When Ba2MgSn6 (space group P-3m1) is calculated with r²SCAN, the majority-minus-minority spin polarisation of the current is 0.00 %, the lowest intraband plasma frequency over all polarization directions is 2.55 eV, the maximum directional plasma frequency ωp,max is 5.14 eV, the resistivity scaling figure of merit ρ0 × λ is 20.8 10⁻¹⁶ Ω m², the (ρλ)_min (best transport axis) is 15.8 10⁻¹⁶ Ω m² and the ρλ figure of merit along the least favorable axis is 55.8 10⁻¹⁶ Ω m².
We ran r²SCAN on MgCu2-type BaPt2 and found that its majority-minus-minority spin polarisation of the current is 0.00 %, its lowest intraband plasma frequency over all polarization directions is 3.40 eV, its maximum directional plasma frequency ωp,max is 3.40 eV, its resistivity scaling figure of merit ρ0 × λ is 20.5 10⁻¹⁶ Ω m², its (ρλ)_min (best transport axis) is 20.5 10⁻¹⁶ Ω m² and its ρλ figure of merit along the least favorable axis is 20.5 10⁻¹⁶ Ω m².
When La3Ti4O12 (space group Amm2) is calculated with r2SCAN+rVV10, the majority-minus-minority spin polarisation of the current is 0.00 %, the RMS Fermi velocity vF,rms is 2.75 10⁵ m/s, the lowest intraband plasma frequency over all polarization directions is 1.87 eV, the resistivity scaling figure of merit ρ0 × λ is 32.3 10⁻¹⁶ Ω m², the (ρλ)_min (best transport axis) is 26.5 10⁻¹⁶ Ω m² and the ρλ figure of merit along the least favorable axis is 40.5 10⁻¹⁶ Ω m².
We ran r²SCAN on Hf3N (space group R-3c) and found that its majority-minus-minority spin polarisation of the current is 0.00 %, its lowest intraband plasma frequency over all polarization directions is 2.57 eV, its maximum directional plasma frequency ωp,max is 3.66 eV, its resistivity scaling figure of merit ρ0 × λ is 17.6 10⁻¹⁶ Ω m², its (ρλ)_min (best transport axis) is 12.5 10⁻¹⁶ Ω m² and its ρλ figure of merit along the least favorable axis is 22.0 10⁻¹⁶ Ω m².
We ran r²SCAN on Li2AgSn (space group F-43m) and found that its majority-minus-minority spin polarisation of the current is 0.00 %, its lowest intraband plasma frequency over all polarization directions is 6.66 eV, its maximum directional plasma frequency ωp,max is 6.66 eV, its resistivity scaling figure of merit ρ0 × λ is 12.1 10⁻¹⁶ Ω m², its (ρλ)_min (best transport axis) is 12.1 10⁻¹⁶ Ω m² and its ρλ figure of merit along the least favorable axis is 12.1 10⁻¹⁶ Ω m².
When Nb3Mo (space group Pm-3m) is calculated with r²SCAN, the majority-minus-minority spin polarisation of the current is 0.00 %, the lowest intraband plasma frequency over all polarization directions is 7.14 eV, the maximum directional plasma frequency ωp,max is 7.14 eV, the resistivity scaling figure of merit ρ0 × λ is 5.4 10⁻¹⁶ Ω m², the (ρλ)_min (best transport axis) is 5.4 10⁻¹⁶ Ω m² and the ρλ figure of merit along the least favorable axis is 5.4 10⁻¹⁶ Ω m².
We ran r²SCAN on L10 MnRh and found that its majority-minus-minority spin polarisation of the current is 0.00 %, its lowest intraband plasma frequency over all polarization directions is 3.08 eV, its maximum directional plasma frequency ωp,max is 4.73 eV, its resistivity scaling figure of merit ρ0 × λ is 12.1 10⁻¹⁶ Ω m², its (ρλ)_min (best transport axis) is 8.9 10⁻¹⁶ Ω m² and its ρλ figure of merit along the least favorable axis is 22.9 10⁻¹⁶ Ω m².
When Pd4Ag3 (space group Immm) is calculated with r²SCAN, the majority-minus-minority spin polarisation of the current is 0.00 %, the lowest intraband plasma frequency over all polarization directions is 4.67 eV, the maximum directional plasma frequency ωp,max is 6.33 eV, the resistivity scaling figure of merit ρ0 × λ is 11.4 10⁻¹⁶ Ω m², the (ρλ)_min (best transport axis) is 7.4 10⁻¹⁶ Ω m² and the ρλ figure of merit along the least favorable axis is 17.3 10⁻¹⁶ Ω m².
When ScTi3N4 (space group I4/mmm) is calculated with r²SCAN, the majority-minus-minority spin polarisation of the current is 0.00 %, the lowest intraband plasma frequency over all polarization directions is 4.00 eV, the maximum directional plasma frequency ωp,max is 6.91 eV, the resistivity scaling figure of merit ρ0 × λ is 9.0 10⁻¹⁶ Ω m², the (ρλ)_min (best transport axis) is 7.1 10⁻¹⁶ Ω m² and the ρλ figure of merit along the least favorable axis is 18.7 10⁻¹⁶ Ω m².
When Y4Bi3Te (space group I4/mmm) is calculated with r²SCAN, the majority-minus-minority spin polarisation of the current is 0.00 %, the lowest intraband plasma frequency over all polarization directions is 3.27 eV, the maximum directional plasma frequency ωp,max is 3.34 eV, the resistivity scaling figure of merit ρ0 × λ is 32.0 10⁻¹⁶ Ω m², the (ρλ)_min (best transport axis) is 30.8 10⁻¹⁶ Ω m² and the ρλ figure of merit along the least favorable axis is 34.9 10⁻¹⁶ Ω m².
We ran r²SCAN on TiTa3C4 (space group Pm-3m) and found that its majority-minus-minority spin polarisation of the current is 0.00 %, its lowest intraband plasma frequency over all polarization directions is 7.21 eV, its maximum directional plasma frequency ωp,max is 7.21 eV, its resistivity scaling figure of merit ρ0 × λ is 8.3 10⁻¹⁶ Ω m², its (ρλ)_min (best transport axis) is 8.3 10⁻¹⁶ Ω m² and its ρλ figure of merit along the least favorable axis is 8.3 10⁻¹⁶ Ω m².
When ZrMoAl (space group Imma) is calculated with r²SCAN, the majority-minus-minority spin polarisation of the current is 0.00 %, the lowest intraband plasma frequency over all polarization directions is 4.02 eV, the maximum directional plasma frequency ωp,max is 4.38 eV, the resistivity scaling figure of merit ρ0 × λ is 11.6 10⁻¹⁶ Ω m², the (ρλ)_min (best transport axis) is 11.4 10⁻¹⁶ Ω m² and the ρλ figure of merit along the least favorable axis is 11.9 10⁻¹⁶ Ω m².
We ran r2SCAN+rVV10 on In5Bi2Te (space group I4/mcm) and found that its majority-minus-minority spin polarisation of the current is 0.00 %, its RMS Fermi velocity vF,rms is 5.48 10⁵ m/s, its lowest intraband plasma frequency over all polarization directions is 2.63 eV, its resistivity scaling figure of merit ρ0 × λ is 21.9 10⁻¹⁶ Ω m², its (ρλ)_min (best transport axis) is 17.8 10⁻¹⁶ Ω m² and its ρλ figure of merit along the least favorable axis is 41.5 10⁻¹⁶ Ω m².
When Pd6Au3In (space group P2_1/m) is calculated with r²SCAN, the majority-minus-minority spin polarisation of the current is 0.00 %, the lowest intraband plasma frequency over all polarization directions is 4.22 eV, the maximum directional plasma frequency ωp,max is 4.72 eV, the resistivity scaling figure of merit ρ0 × λ is 14.2 10⁻¹⁶ Ω m², the (ρλ)_min (best transport axis) is 13.0 10⁻¹⁶ Ω m² and the ρλ figure of merit along the least favorable axis is 15.9 10⁻¹⁶ Ω m².
We ran r²SCAN on ScGa (space group Pm-3m) and found that its majority-minus-minority spin polarisation of the current is 0.00 %, its lowest intraband plasma frequency over all polarization directions is 3.82 eV, its maximum directional plasma frequency ωp,max is 3.82 eV, its resistivity scaling figure of merit ρ0 × λ is 19.9 10⁻¹⁶ Ω m², its (ρλ)_min (best transport axis) is 19.9 10⁻¹⁶ Ω m² and its ρλ figure of merit along the least favorable axis is 19.9 10⁻¹⁶ Ω m².
We ran r2SCAN+rVV10 on In3Te4 (space group R-3m) and found that its majority-minus-minority spin polarisation of the current is 0.00 %, its RMS Fermi velocity vF,rms is 8.26 10⁵ m/s, its lowest intraband plasma frequency over all polarization directions is 1.62 eV, its resistivity scaling figure of merit ρ0 × λ is 40.4 10⁻¹⁶ Ω m², its (ρλ)_min (best transport axis) is 30.1 10⁻¹⁶ Ω m² and its ρλ figure of merit along the least favorable axis is 130.6 10⁻¹⁶ Ω m².